Compound & Symmetry & System & Functional & Remark & Result \\
\hline
tetragonal Mg-Pd-Cd compound MgPd5Cd2 & #139 & - & GAM & doubtful: it relaxed to a cell whose proportions differ from the given one's by over 8% & average DOS within approximately ±0.2 eV of the Fermi level 0.323 states/eV per atom \\
rhombohedral KRuO3 (potassium ruthenium oxide) & #148 & +4.5% biaxial strain in the (0001) plane, other dimensions held & LDA & doubtful: the average over energy may be far from the value at the Fermi level itself, and can even change the other way & average DOS within approximately ±0.2 eV of the Fermi level 0.554 states/eV per atom \\
cubic Cu-Ga compound Cu3Ga & #225 & on the lattice of Co3Ga & PBEsol & - & average DOS within approximately ±0.2 eV of the Fermi level 0.252 states/eV per atom; Fermi-surface average of v_F 12.08 10⁵ m/s; polycrystalline shear modulus in the Voigt-Reuss-Hill approximation 45.29 GPa; E_Hill 127.6 GPa; elastic constant C11 234.7 GPa; elastic constant C12 231.5 GPa \\
Y2AuMg & Fm-3m & +1% biaxial strain in the (111) plane & HSE06 & - & average DOS within approximately ±0.2 eV of the Fermi level 0.572 states/eV per atom; Fermi-surface average of v_F 5.547 10⁵ m/s \\
Mn6FeGaO2 & Fm-3m & - & revTPSS & - & average DOS within approximately ±0.2 eV of the Fermi level 0.503 states/eV per atom; spin polarisation near the Fermi level 13.03 %; largest on-site spin moment 3.177 μB \\
tetragonal BaCrS2 (barium chromium sulfide) & #129 & +3% biaxial strain in the (001) plane, other dimensions held & TM & - & average DOS within approximately ±0.2 eV of the Fermi level 0.182 states/eV per atom; spin polarisation near the Fermi level 94.69 %; largest on-site spin moment 3.558 μB; strain energy E_s 20.15 meV/atom; mean in-plane normal stress in the tension-positive convention 4.298 GPa \\
tetragonal Mg-Sn-Al compound Mg6SnAl & #123 & +1.5% biaxial strain in the (100) plane & HSE06 & - & average DOS within approximately ±0.2 eV of the Fermi level 0.350 states/eV per atom \\
tetragonal V-Mn-Cu compound V5Mn4Cu & #123 & at 6 GPa & v2-sregTM & - & average DOS within approximately ±0.2 eV of the Fermi level 0.529 states/eV per atom \\
MgLaIrGe2 & I-4m2 & - & BLYP & - & average DOS within approximately ±0.2 eV of the Fermi level 0.515 states/eV per atom \\
tetragonal Fe-Rh-Co compound FeRhCo2 & #123 & - & PBEsol & - & average DOS within approximately ±0.2 eV of the Fermi level 1.465 states/eV per atom; Fermi-surface average of v_F 2.597 10⁵ m/s; spin polarisation near the Fermi level -13.86 %; polycrystalline shear modulus in the Voigt-Reuss-Hill approximation 105.2 GPa; E_Hill 264.9 GPa; elastic constant C11 284.6 GPa \\
1T-vanadium disulfide & #164 & - & LDA & - & average DOS within approximately ±0.2 eV of the Fermi level 0.652 states/eV per atom; Fermi-surface average of v_F 3.590 10⁵ m/s; polycrystalline shear modulus in the Voigt-Reuss-Hill approximation 51.91 GPa; E_Hill 123.9 GPa; elastic constant C11 225.3 GPa; elastic constant C12 42.33 GPa \\
LaZrN2 & R-3m & +2.25% biaxial strain in the (0001) plane, other dimensions held & PBEsol & - & average DOS within approximately ±0.2 eV of the Fermi level 0.273 states/eV per atom; Fermi-surface average of v_F 7.345 10⁵ m/s; strain energy E_s 17.78 meV/atom; mean in-plane normal stress in the tension-positive convention 8.574 GPa \\